First-principles data

Compound	Symmetry	Method	Result
Cs2In2Sb2As	P21/c	DFT-PBEsol	shear modulus 12 GPa; Young's modulus 30 GPa
Al₄CdO₇	C2/c, monoclinic	G0W0 with spin-orbit coupling	theoretical band gap 6.13 eV